| Crystal | Case | Theory | Remark | ¹¹⁵In NMR quadrupolar coupling parameter C_Q [MHz] |
|---|---|---|---|---|
| low-density amorphous InGaZnO4 (5.24 g/cm³) | In atom (bonded to 5 O at 2.04 to 2.38 Å), defect-free, quenched sample 8 | HSE06 on r²SCAN geometries | such values missed their lab check, which had only other elements; a learned potential made the glass | -172 |